Computed values

At the revPBE level, Hf2CdP2 (P4mm) (at 10 GPa) shows a calculated VBM–CBM gap of 0.00 eV. According to LAK, yttrium sesquioxide (P-3m1, No. 164) (using the La2O3 cell parameters) has a calculated VBM–CBM gap of 3.95 eV. In the lab, unstrained Y2O3 (cubic, Ia-3) shows a band gap of 5.6 eV. At the HSE06 level, TiZrSr2O6 (P4/mmm, No. 123) (using the Ba2ZrTiO6 cell parameters) shows a calculated VBM–CBM gap of 3.05 eV. According to r²SCAN, Ta3HfC4 (Pm-3m, No. 221) (+3% isotropic strain within the (111) plane) has a calculated VBM–CBM gap of 0.00 eV.